crystal & symmetry & case & functional & remark & result \\
\hline
MgPb5Cu4In4 & C2/m & - & GGA-PBEsol & - & D(E) averaged from about 0.4 eV below to about 0.4 eV above EF 0.390 states/eV per atom \\
Co3Ag2Al3 & C2 & neutral Al on the Ag site (Al_{Ag}) (next to 2 Ag, 6 Al and 4 Co), 32-atom simulation cell & GGA-PBEsol & - & D(E) averaged from about 0.4 eV below to about 0.4 eV above EF 0.904 states/eV per atom; spin polarization near the Fermi level -49.91 %; total spin magnetic moment of the cell 10.24 μ_B; largest local spin magnetic moment μ_spin 1.190 μ_B \\
Ca6AuAg & I4/mmm & neutral Ar in an interstitial position (Ar_{i}), 32-atom simulation cell & HSE & - & D(E) averaged from about 0.4 eV below to about 0.4 eV above EF 0.695 states/eV per atom \\
WTi2VO8 & Cmmm & - & MGGAC & not the ground state & D(E) averaged from about 0.4 eV below to about 0.4 eV above EF 0.282 states/eV per atom; spin polarization near the Fermi level 59.15 %; largest local spin magnetic moment μ_spin 2.089 μ_B \\
CaRhN & P4_2/mmc & Ir incorporated on the Rh sublattice (Ir_{Rh}), 1 out of 8 & r²SCAN & - & D(E) averaged from about 0.4 eV below to about 0.4 eV above EF 0.368 states/eV per atom \\
tetragonal Pt3Al & P4/mbm & Nb incorporated on the Pt sublattice (Nb_{Pt}) (site 3 of 3), 1 out of 24 & OFR2 & - & D(E) averaged from about 0.4 eV below to about 0.4 eV above EF 0.443 states/eV per atom \\
Hf8CN4 & R-3m & Zr incorporated on the Hf sublattice (Zr_{Hf}) (3-fold site), 1 out of 32 & BEEF-vdW & - & D(E) averaged from about 0.4 eV below to about 0.4 eV above EF 0.440 states/eV per atom \\
V6WGe & Pm-3 & neutral V-on-Ge antisite, 32-atom cell & HSE & - & D(E) averaged from about 0.4 eV below to about 0.4 eV above EF 0.678 states/eV per atom \\
δ-WN & P-6m2 & Ni substituting for W, 1 in 18 & r²SCAN & - & D(E) averaged from about 0.4 eV below to about 0.4 eV above EF 0.427 states/eV per atom \\
RuWO5 & Amm2 & neutral O vacancy (V_{O}) (next to 2 Ru and 1 W), 28-atom simulation cell & r²SCAN & - & D(E) averaged from about 0.4 eV below to about 0.4 eV above EF 0.257 states/eV per atom \\
SrPtGa3 & I4mm & Au substituting for Pt, 1 in 5 & HISS & - & D(E) averaged from about 0.4 eV below to about 0.4 eV above EF 0.340 states/eV per atom \\
pyrite-type copper disulfide & - & neutral Cu vacancy (V_{Cu}), 24-atom simulation cell & r²SCAN & doubtful: the average over energy may be far from the value at the Fermi level itself, and can even change the other way & D(E) averaged from about 0.4 eV below to about 0.4 eV above EF 0.480 states/eV per atom \\